DFT results

SrGaSiH (P3m1), -1% biaxial strain in the (0001) plane; PBEsol; electron effective mass m*: 0.30 m₀
Ca2PI (R-3m); mBJ; electron effective mass m*: 0.52 m₀
CaCP2 (R-3m); r²SCAN; electron effective mass m*: 0.77 m₀
zinc blende SnC; PBEsol; electron effective mass m*: 0.08 m₀